Simulation summary

According to r2SCAN-D4//ωB97X-D3(BJ), MoO₂Cl₂·THF(g) → MoO₂Cl·THF(g) + Cl(g) (thf: tetrahydrofuran) (remark: not checked against measurements) has a BDE(0 K) of 3.62 eV.
According to HSE, the complex formed by F at the O position and F at the O position in MgO (magnesium oxide) (charge +1, spin 1/2, about D2h symmetry, nucleus: O with 6 Mg at 2.09 to 2.12 Å, 3.64 Å from the atom with the most spin, mean of 8 alike) (remark: this charge is never the stable one) has a smallest-magnitude principal value of the ¹⁷O hyperfine tensor of -14.7 MHz, a ¹⁷O A-tensor eigenvalue of intermediate magnitude of -14.7 MHz, an oxygen-17 hyperfine interaction tensor eigenvalue farthest from zero of -15.6 MHz and an A_iso^core(¹⁷O) of -0.21 MHz.
According to r²SCAN, Ti on Hf's site next to interstitial Li in monoclinic HfO2 (P21/c) (net spin 1 μB at charge +2 and 0 μB at charge +1) (remark: the same atoms are lower as another defect; one charge would lose its carrier to a band; such energies were too low in their lab check) has a vertical photoluminescence energy for electron capture at charge +2 of 3.95 eV.
At the ωB97M-V/C-PCM//B3LYP-D4 level, the hydrolysis of the Si–H bond of the silicon cluster model Si(SiH₃)₃-H in water (1 M etchant, no further explicit water, direct path not via an adduct) (remark: this method missed its lab check) shows a relative Gibbs energy of the pre-reactive complex (25 °C, separated reactants as zero) of 16.0 kJ/mol, a ΔGTS relative to the free reactants at 25 °C (Si–O formed, Si–H broken, H transferred) of 188.3 kJ/mol and a Gibbs free energy change from the separated reactants to the product complex at 25 °C of -24.7 kJ/mol.
At the HSE06 on r2SCAN geometries level, an O atom (bonded to 2 In and 1 Ga; 2.98 Å from the defect) at an O vacancy (charge 0; the missing O was bonded to 2 In and 2 Ga; nearest metals Ga at 1.5 Å, Ga at 1.7 Å, In at 2.5 Å, In at 2.7 Å and In at 3.6 Å) in indium gallium oxide (amorphous, 3 In per 1 Ga) (remark: such values missed their lab check; a learned potential made the glass) shows a C_Q(¹⁷O) of 5.57 MHz.
At the r2SCAN+rVV10 level, the reaction Si-Si + NH3 → Si-NH2 + H-Si of one molecule with one Si-Si bond in a-SiO_x with x = 1.75 (simulation cell: Si₄₀O₇₀) (at a 2.31 Å bond chosen as representative, where the Si under attack is bound to 3 O and 1 Si and the departing Si to 3 O and 1 Si, the latter's back bonds at 104°, 112° and 113° to the bond) (remark: barely checked against measurements; the glass is a bond-switching model; other bonds change too; probably about 0.2 eV too low, to judge by coupled cluster on molecules) shows a transition state energy ETS (referenced to the free gas and pristine glass) of 3.28 eV.
At the r2SCAN+rVV10 level, the reaction SiHCl* → SiH* + Cl* (decomposition of an adsorbed fragment; the group's Cl moves to a surface Si atom that is two bonds from its site) bridging the two atoms of one dimer (Si and Si) on otherwise clean pseudomorphic Si₀.₅Ge₀.₅(001)-2×1 on Si (−2.0% in-plane strain) (2.36 nm² simulation cell) (remark: not checked against measurements; one random arrangement of the alloy) shows a ΔrE of 0.01 eV.
According to HSE, interstitial H at the interfaces of Si₃N₄ on both polar surfaces of Al₀.₂₅Ga₀.₇₅N (0.1 Å into the amorphous Si3N4 from interface 2, the N face, (000-1), of Al0.25Ga0.75N against Si3N4, bonded to 1 N at charge +1, bonded to 1 Si at charge -1, Fermi level at the VBM of Al0.25Ga0.75N, against H2 molecules) (remark: one site in one model; not checked against measurements) has a defect formation energy in charge state +1 of -3.59 eV.
At the ωB97M(2) with measured sublimation enthalpies and rev-vdW-DF2's formation energy of the solid level, the reaction MoO2Br2(g) + 9 SiH2I2(g) → MoSi2(s) + 2 SiI3OH(g) + 4 SiHI3(g) + SiBr2(g) + 6 H2(g) (remark: the same calculation in ωB97M-V missed its lab check) shows a ΔH_rxn(298 K) of -3.60 eV.
At the r²SCAN level, the complex formed by a missing O atom and Ge at the Si position in low quartz (silica) (lowest formation energy configuration for each q) (remark: not checked against measurements) shows a lowest principal value of the force dipole tensor at defect charge q = 0 (positive when it dilates the crystal) of -8.1 eV, a P2 (q = 0), elastic dipole tensor eigenvalue with P1 ≤ P2 ≤ P3 (positive for expansion) of 0.8 eV and a largest eigenvalue of the defect force-dipole tensor at charge 0 (positive when the defect expands the lattice) of 2.4 eV.
At the PBEsol ΔSCF on HSE06 geometries level, an added S atom (bonded to 2 Si at 2.12 to 2.16 Å with an angle of 110°; 0.4 Å into the Si from the interface) at a regular Si-Si bond with added S (charge 0; 0.9 Å into the Si from the interface) in a stack of nitrided SiO₂ layer on (001)-oriented Si (remark: atoms' shifts narrowly missed their lab check; one small model of the interface) shows a S 2p3/2 BE (vs. Si VBM, calibrated to one measured peak) of 161.61 eV.
At the rev-vdW-DF2 level, the reaction CH3CHCH2* → CH3CHCH* + H* on Rh(100) (remark: not checked against measurements) shows a reaction energy relative to isolated adsorbed species, without coadsorbate interactions of -0.18 eV.
At the ωB97M-V//ωB97X-D3(BJ) level, gas-phase ligand exchange between TiBr₄ and Ga(CH₃)₃ to form Ti(CH₃)Br₃ and Ga(CH₃)₂Br shows an Eckart tunneling correction factor for the highest transition state at 100 °C of 1, an Eckart tunneling correction factor for the highest transition state at 200 °C of 1, an Eckart tunneling correction factor for the highest transition state at 300 °C of 1 and an Eckart tunneling correction factor for the highest transition state at 400 °C of 1.
According to r2SCAN+rVV10, a C atom (in C6H16NSi; bonded to 3 H and C; one of 4 alike) of the adsorbed product of the step SiH3* → SiH2* + H* (earlier: SiH3(NiPr2) dissociates at its bond to NiPr2) on clean α-Al₂O₃(0001) (0.73 nm⁻² coverage) (remark: the product may have lower forms) has a carbon–hydrogen bond length of 1.09 Å, a bond length d(C-C) of 1.53 Å and a height h above the top non-H atom of the adsorbate-free slab of 2.9 Å.
According to HSE06 + transition-state theory with a kT/h prefactor, a threefold-coordinated C adatom in a hollow site, bonded to three Si and carrying a dangling bond, near SiO₂ on the polar faces of 4H-SiC (model 3) (0.5 Å into the amorphous SiO2 from interface 1, the Si face, (0001), of 4H-SiC against SiO2, total charge 0, reaction: C• + H2 → C-H + H) (remark: one path at one site in one model; the products have a lower arrangement; this method missed its lab check) has a log10(k_rev/s⁻¹) with zero-point energy correction at 125 °C of 8.2 and a log10(k_rev/s⁻¹) with zero-point energy correction at 400 °C of 10.4.
According to HSE, Ag migration by the interstitial mechanism in rhombohedral LaAlO3 (R-3c) (path: the lowest for long-range travel, charge +2) (remark: not checked against measurements) has a diffusion energy barrier of 1.87 eV.